Relaxed structures from a DFT study of Nb at the coincidence interface of Rh(111) with Ta-terminated WC-type TaN(0001)

They can include metastable forms and reference structures, such as a clean host or a free molecule. Learned potentials proposed many of the starting structures, and made any amorphous part.

A slab (N39NbRh95Ta52, net moment 3.3 μB), relaxed in r2SCAN with the first 42 atoms held:
187
Lattice="10.7495 0 0 -5.3747 9.3093 0 0 0 34.85" pbc="T T F"
N 0.803 2.876 13.643
N 3.677 3.555 13.647
N -1.272 5.027 13.647
N 1.627 5.719 13.626
N 4.501 6.427 13.643
N -0.423 7.855 13.643
N 2.477 8.576 13.647
N 10.725 0.002 13.669
N 2.876 0.699 13.669
N 5.783 1.403 13.678
N 8.663 2.167 13.678
N 6.561 4.279 13.678
N -3.345 7.148 13.669
Ta 4.581 0.181 15.133
Ta 7.5 0.917 15.143
Ta -0.427 1.738 15.133
Ta 2.408 2.373 15.134
Ta 5.281 3.034 15.143
Ta 8.224 3.897 15.143
Ta 0.376 4.587 15.11
Ta 3.234 5.202 15.11
Ta 6.103 5.931 15.133
Ta -1.661 6.716 15.134
Ta 1.272 7.369 15.11
Ta 4.135 8.069 15.134
Ta -3.747 8.822 15.115
Rh 1.627 5.719 17.247
Rh 1.612 1.021 17.314
Rh 0.365 3.272 17.317
Rh 3.107 3.513 17.302
Rh -1.023 5.542 17.302
Rh 4.377 5.85 17.317
Rh 0.139 8.036 17.317
Rh -2.434 8.082 17.314
Rh 2.798 8.104 17.302
Rh 5.704 8.055 17.314
Rh 9.627 0.943 17.37
Rh 4.24 1.18 17.37
Rh 7.139 5.726 17.37
Rh 6.875 1.106 17.512
Rh 8.373 3.261 17.512
Rh 5.757 3.482 17.512
Ta 4.521 0.229 6.504
Ta 7.415 0.946 6.505
Ta -0.44 1.661 6.504
Ta 2.454 2.377 6.503
Ta 5.349 3.093 6.505
Ta 8.241 3.809 6.505
Ta 0.386 4.525 6.5
Ta 3.282 5.241 6.5
Ta 6.175 5.957 6.504
Ta -1.681 6.674 6.503
Ta 1.214 7.391 6.5
Ta 4.108 8.107 6.503
Ta -3.748 8.822 6.505
N 2.868 0.705 7.97
N 5.762 1.422 7.971
N 8.656 2.139 7.971
N 0.8 2.854 7.968
N 3.695 3.569 7.968
N 6.588 4.287 7.971
N -1.269 5.003 7.968
N 1.627 5.719 7.964
N 4.522 6.436 7.968
N -3.335 7.152 7.97
N -0.441 7.868 7.968
N 2.455 8.585 7.968
N 5.349 9.301 7.97
Ta 4.522 0.228 9.37
Ta 7.417 0.946 9.371
Ta -0.44 1.663 9.37
Ta 2.455 2.376 9.367
Ta 5.348 3.092 9.371
Ta 8.241 3.81 9.371
Ta 0.386 4.526 9.363
Ta 3.281 5.241 9.363
Ta 6.174 5.958 9.37
Ta -1.682 6.674 9.367
Ta 1.215 7.391 9.363
Ta 4.109 8.107 9.367
Ta -3.748 8.822 9.37
N 2.87 0.704 10.811
N 5.765 1.421 10.812
N 8.655 2.143 10.812
N 0.8 2.855 10.804
N 3.696 3.566 10.805
N 6.585 4.285 10.812
N -1.272 5.005 10.805
N 1.627 5.719 10.796
N 4.521 6.435 10.804
N -3.337 7.151 10.811
N -0.44 7.867 10.804
N 2.458 8.588 10.805
N 5.349 9.303 10.811
Ta 2.456 2.373 12.246
Ta 0.384 4.53 12.235
Ta 3.279 5.237 12.235
Ta -1.685 6.675 12.246
Ta 1.219 7.391 12.235
Ta 4.111 8.11 12.246
Ta 4.528 0.224 12.25
Ta 7.423 0.948 12.256
Ta -0.439 1.67 12.25
Ta 5.347 3.086 12.256
Ta 8.236 3.815 12.256
Ta 6.167 5.955 12.25
Ta -3.748 8.822 12.251
Rh 0.277 0.276 19.592
Rh 2.965 0.301 19.592
Rh 5.602 0.264 19.639
Rh 8.291 0.276 19.633
Rh -1.009 2.58 19.639
Rh 1.669 2.636 19.599
Rh 4.333 2.672 19.632
Rh -2.363 4.901 19.633
Rh 0.314 4.92 19.601
Rh 2.976 4.981 19.6
Rh 5.666 5.006 19.639
Rh -1.062 7.226 19.6
Rh -3.732 7.271 19.592
Rh 1.593 7.257 19.6
Rh 4.278 7.296 19.599
Rh 7.003 2.617 19.713
Rh 0.307 1.826 21.802
Rh 2.976 1.844 21.803
Rh 5.65 1.844 21.827
Rh 8.348 1.83 21.828
Rh -1.038 4.148 21.811
Rh 1.644 4.166 21.799
Rh 4.322 4.196 21.811
Rh 7.011 4.174 21.828
Rh -2.402 6.49 21.803
Rh 0.275 6.482 21.799
Rh 2.965 6.51 21.799
Rh 5.66 6.521 21.802
Rh -3.747 8.822 21.8
Rh -1.082 8.81 21.802
Rh 1.601 8.814 21.811
Rh 4.311 8.824 21.803
Rh 1.634 1.061 24.02
Rh 4.325 1.064 23.982
Rh 7.003 1.061 24.011
Rh 9.689 1.071 23.983
Rh 0.294 3.386 24.011
Rh 2.975 3.389 24.009
Rh 5.658 3.395 24.012
Rh 8.353 3.393 24.011
Rh -1.06 5.719 24.009
Rh 1.63 5.719 24.002
Rh 4.318 5.729 24.011
Rh 7.002 5.713 23.982
Rh -2.407 8.045 24.02
Rh 0.278 8.042 24.012
Rh 2.975 8.049 24.009
Rh 5.662 8.052 24.021
Rh 0.3 0.283 26.24
Rh 2.961 0.28 26.238
Rh 5.653 0.293 26.178
Rh 8.352 0.295 26.178
Rh -1.06 2.609 26.178
Rh 1.632 2.611 26.199
Rh 4.318 2.608 26.177
Rh 7.003 2.617 26.199
Rh -2.411 4.946 26.177
Rh 0.28 4.939 26.193
Rh 2.978 4.942 26.193
Rh 5.666 4.947 26.178
Rh -3.748 7.287 26.239
Rh -1.065 7.27 26.199
Rh 1.628 7.276 26.193
Rh 4.319 7.277 26.199
Rh 5.655 1.833 28.339
Rh 8.36 1.837 28.339
Rh 1.634 4.168 28.345
Rh 7.005 4.178 28.339
Rh 0.288 6.493 28.345
Rh 2.975 6.498 28.345
Rh 0.297 1.86 28.363
Rh 2.97 1.854 28.364
Rh -1.06 4.166 28.354
Rh 4.323 4.165 28.353
Rh -2.384 6.492 28.364
Rh 5.644 6.493 28.364
Nb -3.745 8.822 28.371
Rh -1.044 8.806 28.362
Rh 1.631 8.826 28.354
Rh 4.309 8.811 28.365

A slab (N39NbRh96Ta52, net moment 2.6 μB), relaxed in r2SCAN with the first 42 atoms held:
188
Lattice="10.7495 0 0 -5.3747 9.3093 0 0 0 34.85" pbc="T T F"
N 0.803 2.876 13.643
N 3.677 3.555 13.647
N -1.272 5.027 13.647
N 1.627 5.719 13.626
N 4.501 6.427 13.643
N -0.423 7.855 13.643
N 2.477 8.576 13.647
N 10.725 0.002 13.669
N 2.876 0.699 13.669
N 5.783 1.403 13.678
N 8.663 2.167 13.678
N 6.561 4.279 13.678
N -3.345 7.148 13.669
Ta 4.581 0.181 15.133
Ta 7.5 0.917 15.143
Ta -0.427 1.738 15.133
Ta 2.408 2.373 15.134
Ta 5.281 3.034 15.143
Ta 8.224 3.897 15.143
Ta 0.376 4.587 15.11
Ta 3.234 5.202 15.11
Ta 6.103 5.931 15.133
Ta -1.661 6.716 15.134
Ta 1.272 7.369 15.11
Ta 4.135 8.069 15.134
Ta -3.747 8.822 15.115
Rh 1.627 5.719 17.247
Rh 1.612 1.021 17.314
Rh 0.365 3.272 17.317
Rh 3.107 3.513 17.302
Rh -1.023 5.542 17.302
Rh 4.377 5.85 17.317
Rh 0.139 8.036 17.317
Rh -2.434 8.082 17.314
Rh 2.798 8.104 17.302
Rh 5.704 8.055 17.314
Rh 9.627 0.943 17.37
Rh 4.24 1.18 17.37
Rh 7.139 5.726 17.37
Rh 6.875 1.106 17.512
Rh 8.373 3.261 17.512
Rh 5.757 3.482 17.512
Nb 5.764 7.626 4.474
Ta 4.519 0.23 6.499
Ta 7.417 0.943 6.5
Ta -0.443 1.677 6.481
Ta 2.453 2.385 6.498
Ta 5.351 3.095 6.499
Ta 8.249 3.807 6.5
Ta 0.386 4.525 6.497
Ta 3.269 5.231 6.478
Ta 6.184 5.927 6.532
Ta -1.666 6.668 6.48
Ta 1.208 7.386 6.495
Ta 4.078 8.115 6.53
Ta -3.725 8.845 6.532
N 2.889 0.724 7.976
N 5.762 1.422 7.964
N 8.658 2.145 7.962
N 0.798 2.857 7.96
N 3.689 3.569 7.958
N 6.594 4.259 7.977
N -1.265 5.005 7.96
N 1.626 5.715 7.956
N 4.517 6.431 7.962
N -3.329 7.15 7.965
N -0.437 7.863 7.958
N 2.428 8.594 7.974
N 5.347 9.307 7.965
Ta 4.524 0.229 9.37
Ta 7.416 0.948 9.371
Ta -0.439 1.663 9.366
Ta 2.454 2.378 9.368
Ta 5.348 3.091 9.371
Ta 8.243 3.81 9.372
Ta 0.386 4.526 9.364
Ta 3.281 5.241 9.359
Ta 6.174 5.956 9.378
Ta -1.682 6.674 9.363
Ta 1.213 7.39 9.364
Ta 4.107 8.108 9.375
Ta -3.746 8.824 9.378
N 2.871 0.706 10.811
N 5.765 1.421 10.809
N 8.657 2.143 10.81
N 0.8 2.855 10.803
N 3.695 3.567 10.803
N 6.586 4.283 10.813
N -1.272 5.006 10.804
N 1.628 5.719 10.794
N 4.52 6.435 10.804
N -3.336 7.151 10.81
N -0.44 7.866 10.802
N 2.456 8.588 10.805
N 5.349 9.304 10.81
Ta 4.528 0.224 12.25
Ta -0.439 1.67 12.249
Ta 2.456 2.374 12.246
Ta 0.384 4.53 12.235
Ta 3.278 5.237 12.235
Ta -1.685 6.675 12.246
Ta 1.219 7.39 12.235
Ta 4.111 8.11 12.247
Ta 7.423 0.948 12.256
Ta 5.347 3.086 12.256
Ta 8.237 3.815 12.256
Ta 6.167 5.955 12.251
Ta -3.747 8.823 12.252
Rh 0.28 0.28 19.592
Rh 2.969 0.304 19.591
Rh 5.607 0.268 19.641
Rh 8.294 0.28 19.634
Rh -1.007 2.583 19.64
Rh 1.673 2.639 19.6
Rh 4.338 2.673 19.633
Rh -2.36 4.903 19.634
Rh 0.319 4.923 19.601
Rh 2.981 4.984 19.601
Rh 5.672 5.007 19.64
Rh -1.058 7.228 19.601
Rh -3.728 7.273 19.592
Rh 1.596 7.259 19.601
Rh 4.282 7.299 19.6
Rh 7.007 2.618 19.704
Rh 0.309 1.83 21.802
Rh 2.985 1.847 21.803
Rh 5.654 1.846 21.83
Rh 8.356 1.833 21.83
Rh -1.035 4.151 21.812
Rh 1.65 4.168 21.799
Rh 4.331 4.196 21.812
Rh 7.017 4.18 21.83
Rh -2.397 6.491 21.803
Rh 0.281 6.487 21.799
Rh 2.973 6.513 21.799
Rh 5.668 6.522 21.802
Rh -3.741 8.826 21.792
Rh -1.075 8.817 21.802
Rh 1.608 8.821 21.812
Rh 4.315 8.829 21.803
Rh 1.642 1.068 24.012
Rh 4.32 1.062 24.011
Rh 7.011 1.065 24.013
Rh 9.709 1.068 24.01
Rh 0.303 3.396 24.007
Rh 2.984 3.398 24.005
Rh 5.667 3.4 24.013
Rh 8.362 3.397 24.013
Rh -1.049 5.722 24.005
Rh 1.638 5.724 23.997
Rh 4.322 5.731 24.007
Rh 7.01 5.732 24.011
Rh -2.396 8.049 24.012
Rh 0.29 8.045 24.007
Rh 2.979 8.052 24.005
Rh 5.668 8.055 24.012
Rh 0.295 0.295 26.194
Rh 2.98 0.292 26.194
Rh 5.667 0.293 26.188
Rh 8.357 0.294 26.187
Rh -1.048 2.621 26.187
Rh 1.64 2.621 26.19
Rh 4.324 2.62 26.187
Rh 7.012 2.622 26.187
Rh 0.294 4.948 26.187
Rh -2.395 4.951 26.187
Rh 2.981 4.95 26.187
Rh 5.667 4.951 26.188
Rh -3.74 7.277 26.194
Rh -1.053 7.274 26.19
Rh 1.636 7.276 26.187
Rh 4.324 7.279 26.19
Rh 0.299 1.848 28.345
Rh 2.988 1.845 28.346
Rh 5.673 1.845 28.342
Rh 8.361 1.847 28.341
Rh -1.046 4.173 28.341
Rh 1.644 4.173 28.34
Rh 4.33 4.174 28.341
Rh 7.015 4.173 28.342
Rh -2.391 6.499 28.346
Rh 0.297 6.499 28.34
Rh 2.984 6.502 28.341
Rh 5.67 6.501 28.345
Rh -3.734 8.828 28.349
Rh -1.045 8.826 28.345
Rh 1.641 8.828 28.341
Rh 4.328 8.83 28.346

A slab (N39NbRh95Ta52, net moment 5.3 μB), relaxed in r2SCAN with the first 42 atoms held:
187
Lattice="10.7495 0 0 -5.3747 9.3093 0 0 0 34.85" pbc="T T F"
N 0.803 2.876 13.643
N 3.677 3.555 13.647
N -1.272 5.027 13.647
N 1.627 5.719 13.626
N 4.501 6.427 13.643
N -0.423 7.855 13.643
N 2.477 8.576 13.647
N 10.725 0.002 13.669
N 2.876 0.699 13.669
N 5.783 1.403 13.678
N 8.663 2.167 13.678
N 6.561 4.279 13.678
N -3.345 7.148 13.669
Ta 4.581 0.181 15.133
Ta 7.5 0.917 15.143
Ta -0.427 1.738 15.133
Ta 2.408 2.373 15.134
Ta 5.281 3.034 15.143
Ta 8.224 3.897 15.143
Ta 0.376 4.587 15.11
Ta 3.234 5.202 15.11
Ta 6.103 5.931 15.133
Ta -1.661 6.716 15.134
Ta 1.272 7.369 15.11
Ta 4.135 8.069 15.134
Ta -3.747 8.822 15.115
Rh 1.627 5.719 17.247
Rh 1.612 1.021 17.314
Rh 0.365 3.272 17.317
Rh 3.107 3.513 17.302
Rh -1.023 5.542 17.302
Rh 4.377 5.85 17.317
Rh 0.139 8.036 17.317
Rh -2.434 8.082 17.314
Rh 2.798 8.104 17.302
Rh 5.704 8.055 17.314
Rh 9.627 0.943 17.37
Rh 4.24 1.18 17.37
Rh 7.139 5.726 17.37
Rh 6.875 1.106 17.512
Rh 8.373 3.261 17.512
Rh 5.757 3.482 17.512
Ta 4.521 0.229 6.504
Ta 7.415 0.946 6.505
Ta -0.44 1.661 6.504
Ta 2.454 2.376 6.503
Ta 5.349 3.093 6.505
Ta 8.241 3.809 6.505
Ta 0.386 4.525 6.5
Ta 3.281 5.241 6.5
Ta 6.175 5.957 6.504
Ta -1.681 6.674 6.503
Ta 1.214 7.391 6.5
Ta 4.108 8.107 6.503
Ta -3.748 8.822 6.504
N 2.868 0.705 7.97
N 5.762 1.422 7.971
N 8.656 2.139 7.971
N 0.8 2.854 7.968
N 3.695 3.569 7.968
N 6.588 4.287 7.971
N -1.269 5.003 7.968
N 1.627 5.719 7.964
N 4.522 6.436 7.968
N -3.335 7.152 7.97
N -0.441 7.868 7.968
N 2.455 8.585 7.968
N 5.349 9.301 7.97
Ta 4.522 0.228 9.37
Ta 7.417 0.946 9.371
Ta -0.44 1.663 9.37
Ta 2.455 2.376 9.367
Ta 5.348 3.092 9.371
Ta 8.241 3.81 9.371
Ta 0.386 4.526 9.363
Ta 3.281 5.241 9.363
Ta 6.174 5.958 9.37
Ta -1.682 6.674 9.367
Ta 1.215 7.391 9.363
Ta 4.109 8.107 9.367
Ta -3.748 8.822 9.37
N 2.87 0.704 10.811
N 5.765 1.421 10.812
N 8.655 2.143 10.812
N 0.8 2.855 10.804
N 3.696 3.566 10.805
N 6.585 4.285 10.812
N -1.272 5.005 10.805
N 1.627 5.719 10.796
N 4.521 6.435 10.804
N -3.337 7.151 10.811
N -0.44 7.867 10.804
N 2.458 8.588 10.805
N 5.349 9.303 10.81
Ta 2.456 2.373 12.246
Ta 0.384 4.53 12.235
Ta 3.279 5.237 12.235
Ta -1.685 6.675 12.246
Ta 1.219 7.391 12.235
Ta 4.111 8.11 12.246
Ta 4.528 0.224 12.25
Ta 7.423 0.948 12.256
Ta -0.439 1.67 12.25
Ta 5.347 3.086 12.256
Ta 8.236 3.815 12.256
Ta 6.167 5.955 12.25
Ta -3.748 8.822 12.251
Rh 0.277 0.277 19.593
Rh 2.965 0.302 19.592
Rh 5.601 0.266 19.637
Rh 8.291 0.278 19.63
Rh -1.009 2.577 19.636
Rh 1.668 2.633 19.603
Rh 4.334 2.67 19.63
Rh -2.365 4.901 19.63
Rh 0.314 4.92 19.602
Rh 2.977 4.981 19.601
Rh 5.669 5.007 19.637
Rh -1.064 7.228 19.604
Rh -3.731 7.271 19.593
Rh 1.592 7.258 19.601
Rh 4.28 7.298 19.603
Rh 7.003 2.617 19.706
Rh 0.301 1.828 21.805
Rh 2.982 1.845 21.806
Rh 5.651 1.843 21.832
Rh 8.349 1.832 21.831
Rh -1.027 4.153 21.79
Rh 1.645 4.165 21.806
Rh 4.314 4.202 21.79
Rh 7.011 4.174 21.831
Rh -2.402 6.485 21.807
Rh 0.274 6.483 21.806
Rh 2.967 6.511 21.805
Rh 5.662 6.516 21.805
Rh -3.746 8.823 21.794
Rh -1.078 8.815 21.806
Rh 1.601 8.803 21.79
Rh 4.307 8.828 21.806
Rh 1.634 1.068 24.018
Rh 4.318 1.062 24.014
Rh 7.004 1.066 24.011
Rh 9.695 1.067 24.015
Rh 0.291 3.393 24.012
Rh 2.978 3.394 24.011
Rh 5.664 3.392 24.012
Rh 8.349 3.391 24.01
Rh -1.057 5.715 24.011
Rh 1.631 5.719 24.006
Rh 4.315 5.723 24.012
Rh 7.002 5.721 24.014
Rh -2.4 8.043 24.019
Rh 0.285 8.043 24.012
Rh 2.97 8.049 24.011
Rh 5.658 8.049 24.018
Rh 0.283 0.292 26.194
Rh 2.975 0.29 26.194
Rh 5.664 0.298 26.193
Rh 8.342 0.298 26.193
Rh -1.07 2.617 26.193
Rh 1.631 2.618 26.191
Rh 4.327 2.615 26.192
Rh -2.408 4.936 26.193
Rh 0.284 4.942 26.192
Rh 2.976 4.943 26.191
Rh 5.665 4.936 26.192
Rh -3.747 7.269 26.194
Rh -1.059 7.27 26.191
Rh 1.628 7.273 26.192
Rh 4.315 7.273 26.191
Nb 7.004 2.617 26.289
Rh 0.302 1.841 28.344
Rh 2.968 1.838 28.345
Rh 1.635 4.165 28.336
Rh -2.397 6.505 28.344
Rh 0.285 6.496 28.336
Rh 2.979 6.497 28.336
Rh 5.656 6.507 28.345
Rh -3.743 8.824 28.343
Rh -1.062 8.811 28.345
Rh 4.326 8.816 28.345
Rh 5.659 1.836 28.391
Rh 8.356 1.839 28.391
Rh -1.062 4.163 28.352
Rh 4.328 4.164 28.352
Rh 7.005 4.173 28.39
Rh 1.631 8.831 28.352
